DFT results

Within r2SCAN+rVV10, the BaZn3O4(0001) surface (P3121, no. 152) is found to have a semilocal IP of 4.04 eV and an electron affinity E_ea calculated with a semilocal XC functional of 2.15 eV.
the LiCdInS3(001) surface (C2/m, no. 12) was studied in r2SCAN+rVV10, where its semilocal IP equals 6.71 eV and its electron affinity E_ea calculated with a semilocal XC functional equals 4.87 eV.
the double perovskite La2MgGeO6(11-20) surface (against: GaAs) was studied in r2SCAN, where its semilocal IP equals 6.65 eV and its electron affinity E_ea calculated with a semilocal XC functional equals 1.68 eV.
Within r2SCAN+rVV10, the (001) surface of ZnAu2O4 (I41/amd) is found to have a semilocal IP of 7.26 eV and an electron affinity E_ea calculated with a semilocal XC functional of 6.05 eV.
Within r2SCAN+rVV10, the ZnPdF6(01-12) surface (R-3, no. 148) is found to have a semilocal IP of 9.66 eV and an electron affinity E_ea calculated with a semilocal XC functional of 7.46 eV.
the perovskite GdGaO3(010) surface (against: SiC) was studied in r2SCAN (remark: about 0.8 eV less on a face of like energy), where its semilocal IP equals 6.95 eV and its electron affinity E_ea calculated with a semilocal XC functional equals 2.35 eV.
Within r2SCAN+rVV10, the (110) surface of AgGa15O16F16 (P2) is found to have a semilocal IP of 8.46 eV and an electron affinity E_ea calculated with a semilocal XC functional of 7.46 eV.
Within r2SCAN+rVV10, the GeSi2O6(11-1) surface (C2/c, no. 15) (against: GaAs) is found to have a semilocal IP of 8.63 eV and an electron affinity E_ea calculated with a semilocal XC functional of 3.37 eV.
The (100) surface of Hf2TiSnO8 (P2) (against: Si) was studied in r2SCAN+rVV10 (remark: about 0.3 eV more on a face of like energy), where its semilocal IP equals 8.18 eV and its electron affinity E_ea calculated with a semilocal XC functional equals 4.46 eV.
Within r2SCAN+rVV10, the (001) surface of SnP2O7 (P-1) is found to have a semilocal IP of 8.69 eV and an electron affinity E_ea calculated with a semilocal XC functional of 3.57 eV.
the Cd(OH)F(010) surface (P212121, no. 19) (against: Si) was studied in r2SCAN+rVV10 (remark: edges about 1.0 eV higher on a face of like energy), where its semilocal IP equals 7.36 eV and its electron affinity E_ea calculated with a semilocal XC functional equals 4.80 eV.
Within r2SCAN+rVV10, the AcAsS(001) surface (Pnma, no. 62) (remark: about 1.4 eV less on a face of like energy) is found to have a semilocal IP of 5.01 eV and an electron affinity E_ea calculated with a semilocal XC functional of 4.40 eV.
The (110) surface of Li2CdSiTe3Se (Cm) (against: water) was studied in r2SCAN+rVV10 (remark: from the mean of two faces 0.6 eV apart; about 0.8 eV more on a face of like energy; a learned potential puts a cut that couldn't be used 0.05 J/m² lower), where its semilocal IP equals 5.37 eV and its electron affinity E_ea calculated with a semilocal XC functional equals 3.66 eV.
Within r2SCAN+rVV10, the Tl4Al2SiTe2S5(010) surface (P-1, no. 2) is found to have a semilocal IP of 4.33 eV and an electron affinity E_ea calculated with a semilocal XC functional of 3.10 eV.
The (010) surface of Ba2Ta2O7 (Cmcm) was studied in r2SCAN, where its semilocal IP equals 7.38 eV and its electron affinity E_ea calculated with a semilocal XC functional equals 3.87 eV.
Within r2SCAN+rVV10, the T2-MgAl2C2(0001) surface (P-3m1, no. 164) (against: water) is found to have a semilocal IP of 3.90 eV and an electron affinity E_ea calculated with a semilocal XC functional of 1.78 eV.
the Ge3Se5F2(001) surface (P21, no. 4) was studied in r2SCAN+rVV10, where its semilocal IP equals 7.70 eV and its electron affinity E_ea calculated with a semilocal XC functional equals 6.09 eV.
Within r2SCAN+U+rVV10, the Cu2O(100) surface (C2/m, no. 12) is found to have a semilocal IP of 4.97 eV and an electron affinity E_ea calculated with a semilocal XC functional of 4.05 eV. Measurements on Cu2O (Pn-3m) find an ionisation energy of 5.15 eV (photoemission threshold). Measurements on Cu2O (cuprite, Pn-3m) find an electron affinity of 3.1 eV (300 K, approximate value).
Within r2SCAN+rVV10, the InClF2(100) surface (C2221, no. 20) is found to have a semilocal IP of 9.67 eV and an electron affinity E_ea calculated with a semilocal XC functional of 6.42 eV.
Within r2SCAN+rVV10, the NiGaF7(001) surface (Pmma, no. 51) is found to have a semilocal IP of 10.20 eV and an electron affinity E_ea calculated with a semilocal XC functional of 9.64 eV.
The (101) surface of KLi2NbS4 (I-42m) (against: InP) was studied in r2SCAN+rVV10 (remark: about 1.5 eV more on a face of like energy), where its semilocal IP equals 5.28 eV and its electron affinity E_ea calculated with a semilocal XC functional equals 2.89 eV.
Within r2SCAN+rVV10, the Ga7RhO11F2(001) surface (C2/m, no. 12) is found to have a semilocal IP of 8.67 eV and an electron affinity E_ea calculated with a semilocal XC functional of 6.94 eV.
The (01-1) surface of LiBa2Mg2Al5N8 (P-1) was studied in r2SCAN, where its semilocal IP equals 2.47 eV and its electron affinity E_ea calculated with a semilocal XC functional equals -0.36 eV.
The (112) surface of Ba3AlHO4 (I4/mcm) was studied in r2SCAN+rVV10 (remark: about 2.1 eV more on a face of like energy), where its semilocal IP equals 2.82 eV and its electron affinity E_ea calculated with a semilocal XC functional equals -1.33 eV.
the Ac16Ga8AsN23(101) surface (P2, no. 3) was studied in r2SCAN+rVV10, where its semilocal IP equals 3.10 eV and its electron affinity E_ea calculated with a semilocal XC functional equals 1.58 eV.
Within r2SCAN+rVV10, the RbClO4(001) surface (I41/amd, no. 141) is found to have a semilocal IP of 7.37 eV and an electron affinity E_ea calculated with a semilocal XC functional of 0.92 eV.
the LiMoF7(100) surface (P213, no. 198) was studied in r2SCAN+U+rVV10, where its semilocal IP equals 10.18 eV and its electron affinity E_ea calculated with a semilocal XC functional equals 6.41 eV.
the TiSnF8(010) surface (Cmmm, no. 65) was studied in r2SCAN+rVV10, where its semilocal IP equals 11.08 eV and its electron affinity E_ea calculated with a semilocal XC functional equals 6.90 eV.
Within r2SCAN+rVV10, the Fe2TiSi(110) surface (Fm-3m, no. 225) is found to have a semilocal IP of 4.53 eV and an electron affinity E_ea calculated with a semilocal XC functional of 3.73 eV.
The (22-3) surface of Mg3CdTeSe3 (Cm) (against: water) was studied in r2SCAN+rVV10, where its semilocal IP equals 6.25 eV and its electron affinity E_ea calculated with a semilocal XC functional equals 3.82 eV.
Within r2SCAN+rVV10, the Zn2TiO4(21-31) surface (R-3, no. 148) (against: CdTe) is found to have a semilocal IP of 7.43 eV and an electron affinity E_ea calculated with a semilocal XC functional of 3.65 eV.
the Ta2WMo2O14(001) surface (C2/m, no. 12) was studied in r2SCAN+rVV10, where its semilocal IP equals 8.89 eV and its electron affinity E_ea calculated with a semilocal XC functional equals 6.46 eV.